Calculated properties

| formula | functional | remark | shortest Ru(adsorbate)–Ru(surface) bond length [Å] | d(C_ads–Ru_surf), shortest [Å] | d(H_ads–Ru_surf), shortest [Å] | d(O_ads–Ru_surf), shortest [Å] | longest Ru-C bond length in the adsorbate [Å] | carbon–hydrogen bond length in the adsorbate [Å] |
|---|---|---|---|---|---|---|---|---|
| Ru(CH2)Cp(CO)2 adsorbed on Ru(0001) | rev-vdW-DF2 | some starts fell apart, so it may be short-lived | 2.72 | 2.06 | 1.88 | 2.15 | 2.27 | 1.17 |